According to r2SCAN+rVV10, a cluster of 6 W atoms on the bare ZrN(100) surface (lowest-energy 3D or upright configuration) (remark: the program warned about an electronic state) has a min. d(W–W), intracluster of 2.33 Å, a min. distance to a surface nitrogen atom of 2.06 Å, a total Bader charge of the cluster of -0.45 e, a sum of the Hirshfeld spin moments of the cluster atoms of 0.5 μ_B and an adhesion energy relative to the free cluster frozen in its supported geometry (positive = bound) of 14.19 eV.
According to r2SCAN + T-matrix and Boltzmann transport, the point defect Zn_C in zinc blende SiC (defect density 1e20 cm-3, +1 charge state, 3 unpaired spins, electron-phonon scattering not included) (remark: this method missed its lab check on dopants that give free carriers; the defect's scattering is probably a little low; leaves out scattering by the defect's spin or reorientation; may not be converged in the phonon mesh) has a κ_lat at room temperature with boundary scattering (L = 20 nm) of 28.8 W/m·K, a κ_lat at room temperature with boundary scattering (L = 100 nm) of 61.2 W/m·K and a κ_lat at room temperature with boundary scattering (L = 1000 nm) of 99.1 W/m·K.
At the PBEsol level, adsorbed atomic H on the (111) surface of Cu [Fm-3m] (unreconstructed, with the A step (close-packed, with a square microfacet), on the vicinal (557) surface with terraces 12.4 Å wide, one H per 7.6 Å of step, with H at the step, in an hcp hollow, bonded to 2 Cu of the terrace and 1 Cu of the step's foot) shows a z − z(unrelaxed step edge) of -1.11 Å, a Δx from the unrelaxed step edge (+x towards the lower terrace) of 3.00 Å and a minimum H-Cu distance of 1.72 Å.
At the one-shot HSE06 on r2SCAN+rVV10 orbitals and geometries level, an isolated GaN(110) slab of 12 cation planes built from the B1 (Fm-3m) phase (clean slab) (remark: not checked against measurements) shows an energy of the crystal that it was cut from relative to the bulk wurtzite (P63mc) phase of 971.7 meV per cation.
According to r2SCAN+rVV10//rev-vdW-DF2, the NH3(ads) layer on TaN(10-11) (ε phase, N-term.) (1.12 nm² surface supercell) (remark: not checked against measurements; the program warned about an electronic state) has an average adsorption energy per adsorbate at a coverage of 7.1 nm⁻² (negative if bound) of -0.92 eV.
At the scalar-relativistic ωB97M-V level, an isolated As⁰–Ba⁰ atom pair (lowest-lying state found, classical elastic scattering, repulsive part of the interaction, vs. relative kinetic energy) (remark: not checked against measurements) shows a cross section for momentum transfer at an energy of 100 eV of 5.31 Å², a cross section for momentum transfer at an energy of 300 eV of 3.24 Å², a cross section for momentum transfer at an energy of 1000 eV of 1.76 Å² and a cross section for momentum transfer at an energy of 3000 eV of 0.922 Å².
According to B2GP-PLYP-D3(BJ)//ωB97X-D3(BJ), the gas-phase dissociative electron attachment e⁻ + IrS2 → IrS + S⁻ (remark: not checked against measurements) has a thermochemical threshold at 0 K of 2.15 eV.
According to r2SCAN+rVV10, Zr(NEtMe)4 adsorbed on Si(100)-(2×1), with one H on each dimer atom (molecularly adsorbed at 0.42 per nm²) has a surface deformation energy of 0.01 eV, a deformation energy of the adsorbate of 0.06 eV, an adsorbate-slab interaction energy, excluding deformation energies of -0.78 eV and a non-local van der Waals contribution to the adsorption energy of -0.59 eV.
According to HISS, the point defect F_i in baddeleyite (ZrO2) (M_tot = 1 μ_B at q = 0, M_tot = 0 μ_B at q = -1, metastable state at q = 0) (remark: such values missed their lab check) has a free-to-bound emission linewidth at 0 K (electron capture in charge state 0) of 0.67 eV.
According to r2SCAN-D4//ωB97X-D3(BJ), the gas-phase dissociative ionization e⁻ + Ta(NtBu)Cl3 → Ta(NtBu)Cl2 + Cl⁺ + 2 e⁻ (remark: not checked against measurements) has a thermochemical threshold at 0 K of 17.99 eV.
According to PBEsol (partly with r2SCAN force constants) + T-matrix and Boltzmann transport, the point defect Si_i in Ge (charge +2, defect conc. 1E20 cm-3, w/o free-carrier scattering) (remark: the same calculation in r2SCAN missed its lab check on dopants that give free carriers; from a small supercell, whose images affect the defect strongly; the host's gap nearly or wholly closes in this functional) has an average inverse relaxation time for phonon-defect scattering at 0.5 THz (force-constant change ΔK only) of 0.013 ns⁻¹, an average inverse relaxation time for phonon-defect scattering at 1 THz (force-constant change ΔK only) of 0.22 ns⁻¹, an average inverse relaxation time for phonon-defect scattering at 1.5 THz (force-constant change ΔK only) of 5.1 ns⁻¹, an average inverse relaxation time for phonon-defect scattering at 2 THz (force-constant change ΔK only) of 28 ns⁻¹, an average inverse relaxation time for phonon-defect scattering at 3 THz (force-constant change ΔK only) of 37 ns⁻¹ and an average inverse relaxation time for phonon-defect scattering at 4 THz (force-constant change ΔK only) of 310 ns⁻¹.
According to rev-vdW-DF2, the SiH2Cl adsorbate on a tetragonal MoSi2(112) slab with Si termination and a pre-existing Si adlayer of 16.9 atoms/nm² (1.24 nm² surface supercell) (remark: the surface itself rearranges; the layer rearranges into a lower form than its reference; the layer has a lower arrangement that the search missed) has a q_Bader(ads) of -0.09 e, an adsorption-induced work function shift Δφ of -0.15 eV and a top harmonic vibrational frequency of the adsorbed species of 2156 cm^-1.